1. Ra2VSi2O7Cl (space group P4bm): r2SCAN+U ρ 5.73 g/cc, signed distance to the hull of all other phases (positive above) 8 meV atom⁻¹
2. monoclinic O<sub>5</sub>Sb<sub>2</sub> (space group C2/c): r2SCAN ρ 5.32 g/cc, crystal binding energy relative to isolated atoms 3.98 eV/atom; vs experiment: O5Sb2 (cubic): cohesive energy = 4.0952 eV per atom (0 K)
3. ScMnAl (space group P4122): r2SCAN ρ 4.03 g/cc, signed distance to the hull of all other phases (positive above) -12 meV atom⁻¹, crystal binding energy relative to isolated atoms 4.02 eV/atom, total DOS at the Fermi energy 0.83 per eV per atom
4. monoclinic CeO<sub>8</sub>PbSr<sub>4</sub> (space group P2/m): r2SCAN ρ 6.11 g/cc, signed distance to the hull of all other phases (positive above) 3 meV atom⁻¹, crystal binding energy relative to isolated atoms 5.42 eV/atom
5. tetragonal Ba<sub>3</sub>N<sub>4</sub>OOs (space group I4/mcm): r2SCAN ρ 6.79 g/cc, signed distance to the hull of all other phases (positive above) -30 meV atom⁻¹, crystal binding energy relative to isolated atoms 5.20 eV/atom
6. tetragonal F<sub>5</sub>H<sub>4</sub>K (space group P422): r2SCAN+rVV10 ρ 1.83 g/cc, signed distance to the hull of all other phases (positive above) 32 meV atom⁻¹, crystal binding energy relative to isolated atoms 3.47 eV/atom; vs experiment: F5H4K (scheelite type, I41/a): density = 1.7 g/cm³ (single crystal, X-ray density, single-crystal X-ray diffraction)
7. TiMn5Ga3Sn (space group Pm): r2SCAN+rVV10 ρ 7.14 g/cc, crystal binding energy relative to isolated atoms 3.67 eV/atom, total DOS at the Fermi energy 0.54 per eV per atom
8. tetragonal CaMn<sub>2</sub>O<sub>6</sub>Sr (space group I-42m): r2SCAN+U ρ 5.20 g/cc, signed distance to the hull of all other phases (positive above) 44 meV atom⁻¹
9. tetragonal SbTh<sub>2</sub> (space group I4/mcm): r2SCAN ρ 10.43 g/cc, signed distance to the hull of all other phases (positive above) 56 meV atom⁻¹, crystal binding energy relative to isolated atoms 5.49 eV/atom, total DOS at the Fermi energy 0.76 per eV per atom
10. tetragonal Li<sub>4</sub>S<sub>4</sub>Sn (space group I4<sub>1</sub>): r2SCAN ρ 2.29 g/cc, signed distance to the hull of all other phases (positive above) 63 meV atom⁻¹, crystal binding energy relative to isolated atoms 3.52 eV/atom; vs experiment: Li4S4Sn (orthorhombic, Pnma): density = 2.552 g/cm³ (X-ray density)
11. monoclinic BiO<sub>2</sub>Tl (space group P2<sub>1</sub>/m): r2SCAN ρ 8.68 g/cc, signed distance to the hull of all other phases (positive above) -20 meV atom⁻¹, crystal binding energy relative to isolated atoms 3.58 eV/atom
12. orthorhombic B<sub>4</sub>Ni (space group Pnnm): r2SCAN ρ 4.57 g/cc, crystal binding energy relative to isolated atoms 5.82 eV/atom, total DOS at the Fermi energy 0.284 per eV per atom
13. monoclinic KPb<sub>2</sub>S<sub>3</sub>Tl (space group C2): r2SCAN+rVV10 ρ 6.05 g/cc, crystal binding energy relative to isolated atoms 3.40 eV/atom
14. Dy2SiTe (space group I41/amd): r2SCAN ρ 7.33 g/cc, total DOS at the Fermi energy 0.126 per eV per atom
15. tetragonal Si (space group P4<sub>2</sub>/mnm): r2SCAN ρ 2.03 g/cc, signed distance to the hull of all other phases (positive above) 145 meV atom⁻¹, crystal binding energy relative to isolated atoms 4.52 eV/atom; vs experiment: Si (Fd-3m): cohesive energy = 455.6 kJ/mol (298 K); Si (phase not stated): density = 2.33 g/cm³ (p+ diffused layer)
16. orthorhombic As<sub>3</sub>Mn<sub>2</sub>SbSr<sub>2</sub> (space group Imm2): r2SCAN+rVV10 ρ 5.44 g/cc
17. tetragonal Be<sub>2</sub>PdS<sub>3</sub> (space group P-4m2): r2SCAN ρ 3.85 g/cc, signed distance to the hull of all other phases (positive above) 12 meV atom⁻¹, crystal binding energy relative to isolated atoms 4.39 eV/atom
18. LaCuS2 (space group P21/c): r2SCAN ρ 5.33 g/cc, crystal binding energy relative to isolated atoms 5.13 eV/atom; vs experiment: density = 5.3 g/cm³ (monoclinic, single crystal, X-ray density)
19. monoclinic As<sub>2</sub>BLi (space group Pm), no spin: r2SCAN ρ 4.14 g/cc, crystal binding energy relative to isolated atoms 3.62 eV/atom
20. orthorhombic C<sub>3</sub>Co<sub>2</sub>Sc<sub>3</sub>Zn (space group Cccm): r2SCAN ρ 4.89 g/cc, crystal binding energy relative to isolated atoms 5.41 eV/atom, total DOS at the Fermi energy 0.35 per eV per atom
21. monoclinic I<sub>2</sub>LaNSr (space group C2/m): r2SCAN+rVV10 ρ 5.10 g/cc, signed distance to the hull of all other phases (positive above) 44 meV atom⁻¹, crystal binding energy relative to isolated atoms 4.53 eV/atom
22. hexagonal AlNi<sub>4</sub>Si (space group P-6m2): r2SCAN ρ 7.33 g/cc, signed distance to the hull of all other phases (positive above) 53 meV atom⁻¹, crystal binding energy relative to isolated atoms 4.95 eV/atom, total DOS at the Fermi energy 0.54 per eV per atom
23. orthorhombic HgHo<sub>3</sub>N (space group Cmcm): r2SCAN ρ 10.91 g/cc, total DOS at the Fermi energy 0.50 per eV per atom
24. triclinic F<sub>7</sub>LiV<sub>2</sub> (space group P-1): r2SCAN+rVV10 ρ 3.82 g/cc, signed distance to the hull of all other phases (positive above) 61 meV atom⁻¹, crystal binding energy relative to isolated atoms 5.00 eV/atom